rev-vdW-DF2 gives Zn_6 cluster supported on a MoTe2 monolayer (lowest form found, unreacted with the surface) (remark: the same calculation in r2SCAN+rVV10 missed its lab check; a larger cell may hold a lower, longer shape) a binding energy per atom against isolated adatoms (positive if bound) of 0.18 eV, an energy to detach one atom as an isolated adatom of 0.18 eV, an energy per atom relative to the bulk metal of 0.77 eV, a binding energy per atom against free atoms (positive if bound) of 0.34 eV, an energy to split into adsorbed clusters of 4 and 2 atoms of 0.38 eV and an energy to split into adsorbed clusters of 3 and 3 atoms of 0.23 eV.

GGA-PBEsol gives Cu 2-atom cluster on dimerized Si(100)-(2×1) carrying a single Cl on every dimer atom (lowest form found, unreacted with the surface) (remark: the same calculation in r2SCAN+rVV10 missed its lab check; an atom lies within the surface; includes the cost of raising sunken adatoms to the surface; rests on an intact structure that is metastable against reacting with the surface) a binding energy per atom against isolated adatoms (positive if bound) of 0.14 eV and an energy to detach one atom as an isolated adatom of 0.28 eV.

GGA-PBEsol gives a 6-atom Rh cluster on the bare IrO2(110) surface (lowest form found, unreacted with the surface) (remark: the same calculation in r2SCAN+rVV10 missed its lab check; the thin slab distorts) a binding energy per atom against isolated adatoms (positive if bound) of 1.12 eV, an energy to detach one atom as an isolated adatom of 0.78 eV, an energy per atom relative to the bulk metal of 1.27 eV, a binding energy per atom against free atoms (positive if bound) of 5.40 eV, an energy to split into adsorbed clusters of 4 and 2 atoms of 1.01 eV and an energy to split into adsorbed clusters of 3 and 3 atoms of 2.27 eV.

GGA-PBEsol gives Co_3 on OH-covered monoclinic HfO2(-111) (terminal OH: 2.3 nm⁻², bridging OH: 2.3 nm⁻²) (lowest form found, unreacted with the surface) (remark: the same calculation in r2SCAN+rVV10 missed its lab check; rests on an intact structure that is metastable against reacting with the surface) a binding energy per atom against isolated adatoms (positive if bound) of 0.61 eV, an energy to detach one atom as an isolated adatom of 1.30 eV, an energy per atom relative to the bulk metal of 2.34 eV and a binding energy per atom against free atoms (positive if bound) of 3.48 eV.

GGA-PBEsol predicts that a 4-atom In cluster on the bare TaC(100) surface (lowest form found, unreacted with the surface) (remark: the same calculation in r2SCAN+rVV10 missed its lab check) has a binding energy per atom against isolated adatoms (positive if bound) of 0.37 eV, an energy to detach one atom as an isolated adatom of 0.62 eV, a binding energy per atom against free atoms (positive if bound) of 2.86 eV and an energy to split into adsorbed clusters of 2 and 2 atoms of 0.43 eV.

GGA-PBEsol predicts that Ti_6 cluster supported on a MoSe2 monolayer (lowest form found, unreacted with the surface) (remark: the same calculation in r2SCAN+rVV10 missed its lab check; rests on an intact structure that is metastable against reacting with the surface) has a binding energy per atom against isolated adatoms (positive if bound) of 1.61 eV, an energy to detach one atom as an isolated adatom of 2.32 eV, an energy per atom relative to the bulk metal of 1.71 eV, a binding energy per atom against free atoms (positive if bound) of 4.11 eV, an energy to split into adsorbed clusters of 4 and 2 atoms of 2.73 eV and an energy to split into adsorbed clusters of 3 and 3 atoms of 0.71 eV.

r²SCAN+rVV10 predicts that a 6-atom Pd cluster on Ir(111) (lowest form found, unreacted with the surface) (remark: this method missed its lab check; a larger cell may hold a lower, longer shape) has a binding energy per atom against isolated adatoms (positive if bound) of 0.31 eV, an energy to detach one atom as an isolated adatom of 0.50 eV, a binding energy per atom against free atoms (positive if bound) of 4.32 eV, an energy to split into adsorbed clusters of 4 and 2 atoms of 0.78 eV and an energy to split into adsorbed clusters of 3 and 3 atoms of 0.78 eV.

RPBE gives Nb cluster with 5 atoms on Ti(0001) (lowest form found, unreacted with the surface) (remark: the same calculation in r2SCAN+rVV10 missed its lab check; the slab's magnetism may be an artefact) a binding energy per atom against isolated adatoms (positive if bound) of 0.80 eV, an energy to detach one atom as an isolated adatom of 0.86 eV, an energy per atom relative to the bulk metal of 0.63 eV, a binding energy per atom against free atoms (positive if bound) of 5.75 eV and an energy to split into adsorbed clusters of 3 and 2 atoms of 0.84 eV.

HSE06+D3(BJ)//r²SCAN+rVV10 gives a 2-atom Re cluster on bare MgO(100) (lowest form found, unreacted with the surface) (remark: the same calculation in r2SCAN+rVV10 missed its lab check) a binding energy per atom against isolated adatoms (positive if bound) of 1.52 eV, an energy to detach one atom as an isolated adatom of 3.04 eV and a binding energy per atom against free atoms (positive if bound) of 2.57 eV.

HSE06+D3(BJ)//r²SCAN+rVV10 gives W_2 supported on non-terminated Ge(100) with a p(2×2) buckled-dimer structure (lowest form found, including any reaction with the surface) (remark: the same calculation in r2SCAN+rVV10 missed its lab check; may include a change of the surface itself; an atom lies within the surface; the lowest form lies wholly beneath the top layer; it reacts with the surface, and a lower structure may well be missing) a binding energy per atom against isolated adatoms (positive if bound) of 0.01 eV and a binding energy per atom against free atoms (positive if bound) of 6.24 eV.

RPBE predicts that a 6-atom Pt cluster on bare NiAl(110) (lowest form found, unreacted with the surface) (remark: the same calculation in r2SCAN+rVV10 missed its lab check; a larger cell may hold a lower, longer shape) has a binding energy per atom against isolated adatoms (positive if bound) of 0.15 eV, an energy per atom relative to the bulk metal of -0.05 eV, a binding energy per atom against free atoms (positive if bound) of 4.88 eV, an energy to split into adsorbed clusters of 4 and 2 atoms of 0.22 eV and an energy to split into adsorbed clusters of 3 and 3 atoms of 0.30 eV.

r²SCAN+rVV10 predicts that a 4-atom In cluster on the bare RuAl(110) surface (lowest form found, unreacted with the surface) (remark: this method missed its lab check; a larger cell may hold a lower, longer shape; the program warned about an electronic state; the slab's magnetism may be an artefact) has a binding energy per atom against isolated adatoms (positive if bound) of -0.04 eV, an energy to detach one atom as an isolated adatom of -0.29 eV, a binding energy per atom against free atoms (positive if bound) of 3.48 eV and an energy to split into adsorbed clusters of 2 and 2 atoms of -0.30 eV.